Computed values

[DFT (PBEsol)] Re3Co [Pm-3n]: mass density = 18.93 g/cm³, energy relative to competing phases = 183 meV per atom, DOS at the Fermi level = 0.62 per eV per atom
[DFT (PBEsol)] Ti2V5Al [P4/mmm]: mass density = 5.52 g/cm³, energy relative to competing phases = 142 meV per atom, DOS at the Fermi level = 1.21 per eV per atom
[r2SCAN+U] CuCrTiO4 [C2/m]: mass density = 4.97 g/cm³
[r2SCAN+rVV10] YSn2TaN4 [P1]: mass density = 6.70 g/cm³, energy relative to competing phases = 98 meV per atom, cohesive energy = 5.73 eV atom⁻¹, DOS at the Fermi level = 0.17 per eV per atom
[r2SCAN meta-GGA] BaAl2Ge [Amm2]: mass density = 4.41 g/cm³, energy relative to competing phases = 48 meV per atom, cohesive energy = 3.68 eV atom⁻¹, DOS at the Fermi level = 0.28 per eV per atom
[r2SCAN meta-GGA] MnFeCoSi [F-43m]: mass density = 7.63 g/cm³, energy relative to competing phases = 71 meV per atom, cohesive energy = 4.63 eV atom⁻¹, DOS at the Fermi level = 0.30 per eV per atom
[r2SCAN meta-GGA] LiNi3Fe3O8 [R-3m]: mass density = 5.74 g/cm³, cohesive energy = 4.89 eV atom⁻¹
[r2SCAN meta-GGA] IrSi2 [Fm-3m]: mass density = 9.02 g/cm³, cohesive energy = 6.02 eV atom⁻¹, DOS at the Fermi level = 0.305 per eV per atom
[MS2] HfNb2S2 [I4mm]: mass density = 7.97 g/cm³, DOS at the Fermi level = 0.29 per eV per atom
[r2SCAN meta-GGA] SrPtSe2 [R-3]: mass density = 7.26 g/cm³, energy relative to competing phases = 265 meV per atom, cohesive energy = 4.25 eV atom⁻¹
[r2SCAN meta-GGA] Na2MgMn2P2H2 [I4/mmm]: mass density = 3.04 g/cm³, energy relative to competing phases = -1 meV per atom, cohesive energy = 2.99 eV atom⁻¹
[r2SCAN meta-GGA] BaCo4Pt2 [P-3]: mass density = 10.16 g/cm³, energy relative to competing phases = 86 meV per atom, cohesive energy = 4.90 eV atom⁻¹, DOS at the Fermi level = 0.58 per eV per atom
[r2SCAN+rVV10] Ga3Bi5 [Pmna]: mass density = 9.00 g/cm³, energy relative to competing phases = 15 meV per atom, cohesive energy = 2.71 eV atom⁻¹, DOS at the Fermi level = 0.15 per eV per atom
[r2SCAN meta-GGA] ZrMnGe [Pnma]: mass density = 7.10 g/cm³, energy relative to competing phases = 6 meV per atom, cohesive energy = 4.97 eV atom⁻¹, DOS at the Fermi level = 0.26 per eV per atom
[r2SCAN+rVV10] La3MoAs5 [Pnma]: mass density = 6.31 g/cm³, energy relative to competing phases = 178 meV per atom, cohesive energy = 4.92 eV atom⁻¹
[r2SCAN meta-GGA] BaSrGa2Se5 [C2/c]: mass density = 4.79 g/cm³, energy relative to competing phases = 55 meV per atom, cohesive energy = 3.93 eV atom⁻¹
[r2SCAN+rVV10] LaRuF7 [P21/c]: mass density = 4.43 g/cm³, energy relative to competing phases = 117 meV per atom, cohesive energy = 4.89 eV atom⁻¹
[r2SCAN+rVV10] LaMg3InAs4 [P3m1]: mass density = 4.45 g/cm³, energy relative to competing phases = 32 meV per atom, cohesive energy = 3.62 eV atom⁻¹
[r2SCAN meta-GGA] Rb4WS5 [P21]: mass density = 3.15 g/cm³, energy relative to competing phases = 39 meV per atom, cohesive energy = 3.72 eV atom⁻¹
[r2SCAN+U+rVV10] ZnIrCl5 [C2/c], no spin: mass density = 4.83 g/cm³
[r2SCAN meta-GGA] NaAg2Cu2Fe5Se10 [P2]: mass density = 4.72 g/cm³, energy relative to competing phases = 15 meV per atom, cohesive energy = 3.59 eV atom⁻¹
[r2SCAN+U] Ti2GeO5 [P21/c]: mass density = 4.32 g/cm³, energy relative to competing phases = 34 meV per atom
[r2SCAN meta-GGA] Hf4Zr3N [Pm]: mass density = 10.33 g/cm³, energy relative to competing phases = 33 meV per atom, cohesive energy = 6.42 eV atom⁻¹, DOS at the Fermi level = 0.59 per eV per atom
[r2SCAN meta-GGA] WRe3C2 [P3m1]: mass density = 18.07 g/cm³, energy relative to competing phases = 61 meV per atom, cohesive energy = 7.68 eV atom⁻¹, DOS at the Fermi level = 0.33 per eV per atom
[r2SCAN+rVV10] LaSe2 [P4/nmm], spin-unpolarized: mass density = 6.43 g/cm³, cohesive energy = 5.22 eV atom⁻¹, DOS at the Fermi level = 0.151 per eV per atom
[r2SCAN meta-GGA] Ti2NiGe2 [P63/mmc]: mass density = 6.53 g/cm³, energy relative to competing phases = 283 meV per atom, cohesive energy = 4.79 eV atom⁻¹, DOS at the Fermi level = 0.31 per eV per atom
[r2SCAN meta-GGA] CrWN2 [Cmcm]: mass density = 10.76 g/cm³, energy relative to competing phases = 53 meV per atom, cohesive energy = 5.88 eV atom⁻¹
[r2SCAN+rVV10] BiAl3Te6 [P63/mcm]: mass density = 5.72 g/cm³, energy relative to competing phases = 162 meV per atom, cohesive energy = 3.18 eV atom⁻¹, DOS at the Fermi level = 0.02 per eV per atom
[r2SCAN meta-GGA] NaLaTaMoO6 [P21]: mass density = 7.02 g/cm³, energy relative to competing phases = 43 meV per atom, cohesive energy = 6.42 eV atom⁻¹
[r2SCAN meta-GGA] Ba3Ni3As4 [Fmmm]: mass density = 5.99 g/cm³, energy relative to competing phases = 26 meV per atom, cohesive energy = 4.04 eV atom⁻¹, DOS at the Fermi level = 0.47 per eV per atom
[r2SCAN meta-GGA] In2MoN2 [P63/mmc]: mass density = 7.52 g/cm³, cohesive energy = 4.23 eV atom⁻¹, DOS at the Fermi level = 0.242 per eV per atom
[r2SCAN meta-GGA] In2NbO5 [Cmm2]: mass density = 5.20 g/cm³, energy relative to competing phases = 119 meV per atom, cohesive energy = 5.33 eV atom⁻¹